DFT results

| Crystal | Symmetry | Case | Theory | Remark | Result |
|---|---|---|---|---|---|
| amorphous In-Ga-Zn oxide (In:Ga:Zn = 3:2:1) | - | 12 Zn atoms, defect-free, quenched sample 2 | HSE06 on r²SCAN geometries | such values missed their lab check; a learned potential made the glass | average absolute nuclear quadrupole coupling constant C_Q of ⁶⁷Zn across all sites 22.2 MHz; magnitude of the ⁶⁷Zn quadrupole coupling constant C_Q averaged over the 8 atoms with 4 O nearest neighbors 23.0 MHz; magnitude of the ⁶⁷Zn quadrupole coupling constant C_Q averaged over the 4 atoms with 5 O nearest neighbors 20.5 MHz |
| rutile-structured TiO2 with 2 aluminum substituted for titanium and 1 missing oxygen atom per 16 formula units | - | one quasi-random realization, no residual stress | HSE06 on r²SCAN+rVV10 geometries | not checked against measurements | energy relative to 0.875 rutile TiO2 + 0.063 corundum Al2O3 95.1 meV per formula unit |
| amorphous InGaZnO4 (cooled at 3 K/ps) | - | O atom (bonded to 2 In, 1 Ga and 1 Zn; 3.83 Å from the defect) at interstitial H (charge -1; as H on metal; nearest metals Zn at 1.8 Å, In at 2.0 Å, Zn at 2.1 Å, Ga at 3.1 Å and Ga at 3.4 Å) | HSE06 on r²SCAN geometries | such values missed their lab check; a learned potential made the glass; usually not the lowest form at this charge; includes a lasting rearrangement of the glass; the sign means little, as η is near 1 | electric quadrupole coupling constant C_Q of the O-17 nucleus -2.92 MHz |
| gas-phase dissociative electron attachment e⁻ + Ir(CNMe) → Ir + CNMe⁻ (as loosely held pieces) | - | CNMe: methyl isocyanide | B2GP-PLYP-D3(BJ)//ωB97X-D3(BJ) | not checked against measurements | thermodynamic threshold (T = 0 K) 3.14 eV |
| O vacancy near the SiO2/Si(001) interface (model 3) | - | 2-coordinated site (all Si) in amorphous SiO2, 5.6 Å away from interface 1 | HSE06 hybrid DFT | one site in one model; one charge is only metastable; not converged with the cell's size; this method missed its lab check | energy of the +1/0 charge transition level above the valence-band maximum of silicon -1.68 eV; (+1/0) charge transition level below the CBM of Si 2.81 eV; (+1/0) charge transition level above the VBM of amorphous SiO2 2.09 eV; (+1/0) charge transition level below the CBM of amorphous SiO2 5.38 eV |
| gas-phase dissociation In(allyl)2 → In(allyl) + allyl | - | - | CCSD(T)//ωB97X-D3(BJ) | not checked against measurements; a structure keeps a stray imaginary mode | bond dissociation energy D_0 0.31 eV |
| a shorted capacitor of wurtzite AlN (0001) between Mo(110) electrodes | - | 10 cation planes thick, bcc Mo strained to fit the film, abrupt single-domain model | RPBE on r²SCAN+rVV10 geometries | the same calculation in HSE06 missed its lab check | electron Schottky barrier height with polarization pointing away from the interface 1.92 eV; Φ_n (P pointing toward the interface) 2.54 eV; p-type SBH (polarization away from the interface) 2.43 eV; hole SBH at the interface on the head side of the polarization vector 1.81 eV |
| zinc blende GaAs | - | N at an interstitial site, charge 0, spin 1/2, about C2v symmetry, nucleus: N with 1 As at 1.78 Å and 2 Ga at 1.91 to 1.92 Å, part of the defect, 1.78 Å from the atom with the most spin | HSE06 hybrid DFT | - | spin-up minus spin-down p occupation in the atom's PAW sphere 0.044 electrons |
| sp²-bonded a-BN with one extra Ru atom | - | net charge -1, mean of per-cell minimum-energy sites | r2SCAN meta-GGA | the glass is a bond-switching model | Bader charge of Ru 0.27 e; M_tot 1 μ_B |
| the reaction CHNH2* → CNH2* + H* on Ru/Si-terminated CsCl-type RuSi(110) | - | - | harmonic transition-state theory on optB88-vdW//rev-vdW-DF2 | the same calculation in rev-vdW-DF2 missed its lab check on barriers | base-10 logarithm of the forward reaction rate constant in s⁻¹ at 200 °C 6.8; base-10 logarithm of the forward reaction rate constant in s⁻¹ at 300 °C 7.6; base-10 logarithm of the forward reaction rate constant in s⁻¹ at 400 °C 8.3; log10 of the reverse rate constant in s⁻¹ at 300 °C, per site at unit coverages 8.9 |
| wurtzite GaN | P63mc, No. 186 | missing Ga atom, charge -2, spin 1/2, about Cs symmetry, nucleus: Ga with 4 N at 1.95 to 1.96 Å, 3.49 Å from the atom with the most spin | PBEsol on HSE06 geometries | - | ⁶⁹Ga quadrupolar coupling constant C_Q 2.47 MHz; spin-up minus spin-down electron count in the atom's Voronoi cell -0.001 electrons |
| lone copper adatom at an A step on Cu(111) whose edge has cobalt in every second site | - | - | transition-state theory on RPBE with PBEsol's prefactor | the same calculation in r2SCAN+rVV10 missed its lab check on barriers; the added element's arrangement is assumed; only a scale, as the barrier is under 3 kT | terrace site-to-site jump frequency per path at 25 °C 1.3e+11 s⁻¹; terrace site-to-site jump frequency per path at 100 °C 2.3e+11 s⁻¹; terrace site-to-site jump frequency per path at 250 °C 4.2e+11 s⁻¹; terrace site-to-site jump frequency per path at 400 °C 6e+11 s⁻¹ |
| 4H-SiC | P63mc | Al on Si's site next to interstitial C, 4H polytype, charge 0, Cs symmetry | r2SCAN meta-GGA | - | C–C bond length at the defect 1.286 Å; total magnetic moment (spin contribution) 1 μ_B |
| Ru5 cluster adsorbed on monolayer MoS2 | - | most stable cluster geometry obtained, surface reaction not included | r²SCAN+rVV10 | this method missed its lab check | energy per atom to break the cluster up completely into isolated adatoms on the surface 1.18 eV; reaction energy for cluster(N) → cluster(N−1) + isolated adatom, all adsorbed 1.50 eV; per-atom energy with the bulk metal as zero 2.65 eV; average binding energy per atom of the supported cluster, free-atom reference (positive = bound) 4.02 eV |
| reaction MoO2Br2* + Si* → MoO2Br* + SiBr* on Mo(110) precovered with 10.7 Si per nm² | - | slab area 1.12 × 10⁻¹⁴ cm² per cell | harmonic transition-state theory on RPBE//rev-vdW-DF2 | an adsorbed state may be short-lived; the surface itself rearranges; only an estimate, as no saddle converged; may be too fast, as any rise to the separated fragments isn't counted | log10 of the forward reaction rate per site in s⁻¹ at unit coverages and 200 °C 3.8; log10 of the forward reaction rate per site in s⁻¹ at unit coverages and 300 °C 5.2; log10 of the forward reaction rate per site in s⁻¹ at unit coverages and 400 °C 6.1 |
| clean (001) surface of silicon with 2×1 periodicity | - | reaction C2H2(g) → C2H2* (addition to dangling bonds; one C atom bonds to each site) at the two atoms of one dimer (bare Si and bare Si), slab model with a 2.36 nm² lateral cell | r²SCAN+rVV10 | - | ZPE contribution to the surface reaction barrier E_a, referenced to the adsorbed reactant 0.00 eV; ZPE correction to the transition state energy, referenced to the separated reactants 0.02 eV; zero-point energy correction to the reaction energy from the separated reactants to the product 0.15 eV |